First-principles data

Formula & Space group & Case & Functional & Remark & Result \\
\hline
surface reaction CH$_{3}$CH$_{2}$I* → C$_{2}$H$_{5}$* + I* over Ru(0001) in the presence of 2.5 adsorbed acac groups per nm² & - & 1.59 nm² cell, acac: acetylacetonate & harmonic transition-state theory on optB88-vdW//rev-vdW-DF2 & the same calculation in rev-vdW-DF2 missed its lab check on clean surfaces' barriers; any barrier to entering the layer is left out & log10(reaction probability per collision from the gas) at 300 °C, site blocking by the layer ignored 0.0 \\
densified a-SiO$_{2}$ & - & reaction Si-O + NH3 → Si-NH2 + H-O of one molecule with one Si-O bond, at one 1.65 Å bond picked for a low transition state, with the attacked Si bonded to 4 O, and the leaving O to 2 Si at an angle of 123° to the bond & r²SCAN+rVV10 & this method missed its lab check on reaction energies; the glass is a bond-switching model & ΔE$_{r}$ with respect to the isolated gas molecule and the empty glass host (exothermic if < 0) -0.23 eV \\
non-crystalline MgSiO$_{3}$ & - & reaction Si-O + HBr → Si-Br + H-O of one molecule with one Si-O bond, at one 1.64 Å bond picked for a low transition state, with the attacked Si bonded to 4 O, and the leaving O to 1 Si and 2 Mg at angles of 116° and 134° to the bond & rev-vdW-DF2 on r²SCAN+rVV10 geometries & the same calculation in r2SCAN+rVV10 missed its lab check on reaction energies; a learned potential made the glass; other bonds change too; the search is unsure in glasses with a metal & ΔE$_{r}$ with respect to the isolated gas molecule and the empty glass host (exothermic if < 0) 1.11 eV \\
monoclinic HfO$_{2}$ & No. 14 & $\mathrm{W_{Hf}}$-$\mathrm{C_{O}}$ pair, charge +2, on the O site with 3 Hf at 2.04 to 2.14 Å, atom: O with 1 C at 1.48 Å, 1 W at 2.14 Å and 2 Hf at 2.23 to 2.24 Å, 1.5 Å from the defect & r²SCAN ΔSCF & such values missed their lab check & O 1s BE shift referenced to the same crystallographic site in the pristine host 2.61 eV; ΔE$_{B}$(O 1s) relative to the perfect-crystal O site average 2.37 eV; initial-state component of the oxygen 1s XPS chemical shift, referenced to the same crystallographic site in the defect-free host 2.78 eV; screening contribution to the O 1s binding-energy shift with respect to the corresponding site in the pristine crystal -0.17 eV \\
reaction AlH3(N(CH3)3)* → AlH2(N(CH3)3)* + H* on Al/Ni-terminated NiAl(110) precovered with 3.0 (EtCp) per nm² & - & 1.64 nm² cell & optB88-vdW//rev-vdW-DF2 & the same calculation in rev-vdW-DF2 missed its lab check on clean surfaces' barriers & intrinsic activation energy of the surface step, from the adsorbed reactant 0.12 eV \\
β-Ga$_{2}$O$_{3}$ & No. 12 & $\mathrm{K_{Ga}}$, charge -1, spin 1/2, on the Ga site with 6 O at a mean 2.00 Å, about C1 symmetry, nucleus: Ga with 6 O at 1.93 to 2.08 Å, 3.26 Å from the atom with the most spin & HSE06 & this charge is never the stable one & ⁶⁹Ga quadrupolar coupling constant C$_{Q}$ 9.86 MHz; η 0.14; site spin magnetisation (Voronoi-cell integration) -0.001 electrons; net s-electron spin within the atom's projector augmented-wave sphere -0.001 electrons; PAW-sphere p spin population of the atom -0.001 electrons \\
SiH3CH3 adsorbed on Co/Si-terminated CoSi(100) precovered with 8.5 Cl per nm² & - & 1.17 nm² cell & rev-vdW-DF2 & this method missed its lab check on clean surfaces; the surface itself rearranges; it may split as it lands; it binds differently on the clean surface & change in adsorption energy relative to the clean surface (positive = weaker binding) 0.95 eV \\
amorphous oxide of In and Zn in the atomic ratio 1:2 & - & O atom (bonded to 2 In and 2 Zn; to 2 In and 3 Zn without the defect; 3.44 Å from the defect) at an O vacancy holding two H (charge +2; as one H on metal and a hydroxyl; the missing O was bonded to 2 In and 2 Zn; nearest metals In at 2.1 Å, Zn at 2.1 Å, Zn at 2.4 Å, In at 2.8 Å and Zn at 3.0 Å) & LAK on r²SCAN geometries & such values missed their lab check; a learned potential made the glass & C_Q (e²qQ/h) of ¹⁷O 1.42 MHz \\
gaseous TaO(NH2) & - & name: amidooxotantalum & binary-encounter-Bethe (BEB) theory on G0W0 levels//ωB97X-D3(BJ) & not checked against measurements; spin-contaminated & total electron-impact ionization cross section Q$_{ion}$(8 eV) 0.256 Å²; total electron-impact ionization cross section Q$_{ion}$(10 eV) 0.975 Å²; total electron-impact ionization cross section Q$_{ion}$(12 eV) 1.66 Å²; total electron-impact ionization cross section Q$_{ion}$(15 eV) 3.10 Å²; total electron-impact ionization cross section Q$_{ion}$(20 eV) 5.24 Å²; total electron-impact ionization cross section Q$_{ion}$(30 eV) 7.83 Å² \\
m-HfO$_{2}$ (space group P21/c) with substitutional Al at 6.25% and Gd at 6.25% of cation sites plus charge-compensating vacancies at 3.12% of O sites & - & stress-free, one quasi-random Hf28Al2Gd2O62 cell & r²SCAN+rVV10 & - & β 99.3 °; cell volume divided by the number of cation sites 34.50 Å3 \\
a single Mn adatom on Ta(110) under 1.5% of biaxial tension & - & - & RPBE & not checked against measurements & minimum activation energy for surface diffusion by hopping 0.360 eV \\
ZnO & No. 186 & wurtzite structure, under a constant hydrostatic pressure of 8 GPa & RPBE & - & unit-cell edge length a 3.255 Å; cell length c 5.246 Å \\
luzonite-type Ga$_{0.75}$Al$_{0.25}$As & - & $\mathrm{C_{i}}$, an ordered alloy & r²SCAN with HSE06 band edges & a lower state may be missing & donor level (+1/0) above E$_{v}$ 0.35 eV; donor level (+1/0) below E$_{c}$ 1.32 eV; acceptor level (0/-1) above E$_{v}$ 1.02 eV; acceptor level (0/-1) below E$_{c}$ 0.65 eV \\
bixbyite In2O3 & Ia-3 & Mg on In's site next to Sn on In's site, charge +1, spin 1/2, on the In site with 6 O at a mean 2.18 Å and the In site with 6 O at a mean 2.19 Å, about C1 symmetry, nucleus: O with 1 Mg at 2.09 Å and 3 In at 2.20 to 2.25 Å, 2.55 Å from the atom with the most spin & PBEsol on HSE06 geometries & - & ¹⁷O Fermi contact term -18.5 MHz; ¹⁷O anisotropic hfi parameter (A∥ − a)/2 -33.6 MHz; nuclear quadrupole coupling constant of ¹⁷O -3.08 MHz; site spin magnetisation (Voronoi-cell integration) 0.217 electrons \\
amorphous oxide of In and Zn in the atomic ratio 1:3 & - & O atom (bonded to 2 In and 1 Zn; 3.44 Å from the defect) at an O vacancy (charge 0; the missing O was bonded to 2 In and 1 Zn; nearest metals Zn at 1.2 Å, In at 1.9 Å, In at 2.1 Å, Zn at 3.2 Å and Zn at 3.4 Å) & HSE06 on r²SCAN geometries & such values missed their lab check; a learned potential made the glass & C_Q (e²qQ/h) of ¹⁷O 4.83 MHz \\
amorphous oxide of In and Zn in the atomic ratio 2:1 & - & O atom (neighbours In at 2.10 Å (which has 5 O), In at 2.11 Å (3 O), In at 2.29 Å (6 O); 2.41 Å from the defect) at an O vacancy (charge 0; the missing O was bonded to 4 In; nearest metals In at 1.7 Å, In at 2.4 Å, In at 2.5 Å, In at 2.8 Å and Zn at 3.7 Å) & r²SCAN & such values missed their lab check; a learned potential made the glass; includes a lasting rearrangement of the glass & C_Q (e²qQ/h) of ¹⁷O 5.21 MHz; quadrupole asymmetry parameter η 0.75 \\
Zr diffusion along the coincidence interface of Ru(0001) with Ti-terminated TiN(111) & - & matched at 16:13 surface cells, rotated by 13.9°, TiN strained by 0.3% and 0.3% & GGA-PBEsol & the same calculation in r2SCAN missed its lab check; an idealized interface & solute segregation energy from the preferred site in bulk ruthenium (negative for binding) -0.32 eV \\
uncovered (111) face of iridium & - & loss peak (mostly the symmetric C-H stretch of CH3 bonded to C) in the infrared difference spectrum (after less before, reacting groups only, field normal to the surface, 20 cm-1 line width) of the step ZnEt* → Zn* + Et* (earlier: ZnEt2 dissociates at its bond to Et), 1.0 nm² cell & r²SCAN+rVV10 & such values missed their lab check in r2SCAN+rVV10; noisy force constants; the product may have lower forms & harmonic frequency 2986 cm⁻¹ \\
Al$_{3}$Ru$_{2}$ & No. 139 & unsupported (110) film with a thickness of 0.65 nm, made, 3 atomic layers, 300 K, current along [1-10] & PBEsol + non-self-consistent spin-orbit coupling on rescaled r²SCAN geometries & not checked against measurements & width-normalised Sharvin conductance G$_{Sh}$/W 5.10 G₀/nm; ballistic conductance per unit area 0.606 ×10¹⁵ S/m²; bulk-normalized ballistic conductance per area 1.19; fraction of bulk conductivity at the same constant scattering time 0.814 \\
MgO & No. 225 & $\mathrm{Ni_{Mg}}$, charge 0, spin 1, about Oh symmetry, nucleus: Ni with 6 O at 2.11 Å, part of the defect and with the most spin & DD-PBE0 on HSE06 geometries & - & site spin magnetisation (Voronoi-cell integration) 1.760 electrons \\
saturated AlN(10$\bar{1}$0) with one Al–OH bond per topmost Al and one N–H bond per topmost N & - & band of the antisymmetric Mo-O stretch of O bonded to Mo (mixed with the bend of NH bonded to three Al; one mode per cell) at the reacting site after the step O-H* + MoO2Cl2 → O-MoO2Cl* + HCl, 0.9 nm² cell & GGA-PBEsol & the product may have lower forms & harmonic frequency 948 cm⁻¹ \\
near-interfacial nitrogen vacancy in the Al$_{2}$O$_{3}$/GaN(0001) system & - & 4.1 Å into the GaN from interface 1, the Ga face, (0001), of GaN against Al2O3 & r²SCAN & one site in one model; shallow levels aren't counted & thermodynamically stable charge state for E$_{F}$ at the GaN valence band maximum 1 e; q(E$_{F}$ = E$_{CBM}$), GaN 0.00 e \\
aqueous [Ga(CH2N5)(CH3N5)(OH)2(H2O)] & - & trigonal bipyramidal, singlet, ligand bound by 2 ring N, protonated at ring N; ligand, in any protonation state: 5-aminotetrazolate & ωB97M-V/SMD//B3LYP-D4 with no outer waters & - & IAO charge on Ga 1.26 e; CH$_{3}$N$_{5}$ ligand group charge from intrinsic atomic orbital analysis 0.26 e; CH$_{2}$N$_{5}$ ligand group charge from intrinsic atomic orbital analysis -0.59 e; IAO group charge averaged over the hydroxide ligands -0.53 e; q$_{IAO}$(H2O ligand) 0.13 e; highest IAO charge on any H atom 0.428 e \\
polar Pca2₁ phase of HfO$_{2}$ with 12.5 cat.% Pr and compensating vacancies on 3.12% of O sites & - & stress-free, one quasi-random Hf28Pr4O62 cell, uniform polarization reversal through the tetragonal structure & HSE06 on r²SCAN+rVV10 geometries & not checked against measurements; the polar phase is strongly distorted; the tetragonal structure is distorted; the reversed state isn't stable & barrier to the t-phase 20.6 meV per formula unit \\
amorphous oxide of Ga and Zn in the atomic ratio 2:1 & - & O atom (bonded to 2 Ga and 1 Zn at 1.83 to 1.93 Å) (the lower in coupling of 2 such), defect-free, quenched sample 8 & r²SCAN & such values missed their lab check; a learned potential made the glass & C_Q (e²qQ/h) of ¹⁷O 4.72 MHz; quadrupole asymmetry parameter η 0.44 \\
hydroxylated monoclinic ZrO2(-111), with 2.3 terminal OH, 2.3 bridging OH and 2.3 H2O per nm² & - & C atom (in C9H24HfN3; bonded to 3 H and C; one of 3 alike) of the adsorbed product of the step O-H* + Hf(NEtMe)4 → O-Hf(NEtMe)3* + HNEtMe, coverage 0.75 per nm² & r²SCAN ΔSCF on r²SCAN+rVV10 geometries & its lab check passed, but had no case like this; the product may have lower forms & C 1s BE (vs. E$_{vac}$ of the adsorbate-free surface, one-point calibration to experiment) 289.50 eV \\
Sc-substituted wurtzite ZnO (cation-site fraction 12.5%) with compensating cation vacancies (cation-site fraction 6.25%) & - & stress-free, one quasi-random Zn39Sc6O48 cell, single domain & LDA & not checked against measurements & elastic modulus C11 181 GPa; elastic modulus C12 115 GPa; elastic modulus C13 97 GPa; elastic modulus C33 157 GPa; elastic modulus C44 34 GPa \\
amorphous oxide of In and Ga in the atomic ratio 1:1 & - & O atom (neighbours In at 2.05 Å (which has 4 O), In at 2.16 Å (5 O), In at 2.31 Å (6 O), In at 2.35 Å (6 O); 2.18 Å from the defect) at an O vacancy (charge +2; the missing O was bonded to 3 In and 1 Ga; nearest metals In at 2.4 Å, In at 2.4 Å, Ga at 2.5 Å, In at 2.6 Å and Ga at 3.1 Å) & r²SCAN with half a core hole & such values missed their lab check; a learned potential made the glass; includes a lasting rearrangement of the glass & O K-edge onset energy relative to that of the same atom in the defect-free cell 0.05 eV; O K-edge absorption centroid shift relative to the same atom without the defect -0.49 eV \\
amorphous oxide of Ga and Zn in the atomic ratio 1:5 & - & Zn atom (bonded to 4 O; 3.59 Å from the defect) at an O vacancy holding one H (charge +1; as H on metal; the missing O was bonded to 1 Ga and 2 Zn; nearest metals Ga at 1.7 Å, Zn at 1.9 Å, Zn at 2.1 Å, Ga at 3.2 Å and Zn at 3.2 Å) & r²SCAN & such values missed their lab check; a learned potential made the glass & ⁶⁷Zn C_Q 32.4 MHz; quadrupole asymmetry parameter η 0.27 \\
one additional C atom incorporated in an amorphous WN matrix & - & in one cell, at the highest saddle of the easiest endless path, with nearby atoms N 1.81, W 2.02, W 2.06, W 2.08, W 2.14, W 2.28 Å away, without zero-point energy & r²SCAN & not checked against measurements; an unconverged hop may be higher; for H in metallic glasses such barriers are mostly above the measured ones; a learned potential made the glass & solution energy plus diffusion barrier per atom, from diamond 3.60 eV \\
Y at the (530)[001] Σ17 symmetric tilt GB in bcc Mo & - & one solute atom per 0.87 nm² & r²SCAN & not checked against measurements & ΔE$_{seg}$,FS from substitutional bulk Mo, minimum-energy site on either fracture surface, negative if bound -3.55 eV \\
ordered Hf$_{0.5}$Zr$_{0.5}$O$_{2}$ & No. 7 & $\mathrm{Y_{Zr}}$-$\mathrm{C_{O}}$ pair, polar orthorhombic phase, Hf and Zr in alternate (001) planes, charge 0, spin 1/2, on the O site with 2 Hf and 1 Zr at a mean 2.11 Å, about C1 symmetry, nucleus: O with 2 Zr at 2.03 to 2.11 Å and 1 Hf at 2.24 Å, 2.75 Å from the atom with the most spin & PBEsol on HSE06 geometries & this charge is never the stable one & ¹⁷O Fermi contact term -7.62 MHz; ¹⁷O anisotropic hfi parameter (A∥ − a)/2 -3.45 MHz; nuclear quadrupole coupling constant of ¹⁷O 1.19 MHz; site spin magnetisation (Voronoi-cell integration) 0.025 electrons \\